Simulation summary

In2S3 (Cc, monoclinic) | r2SCAN+rVV10 | mean Bader charge (In): 1.31 e | mean Bader charge (S): -0.88 e
Co3Se8 (R-3) | r²SCAN | bulk modulus: 81 GPa
MnAuS2 (R-3m) | HSE06 | calculated gap of one spin: 2.38 eV
C16H12AgClN2O4S (P-1) | r2SCAN+rVV10 | distance to the next valence band: 0.01 eV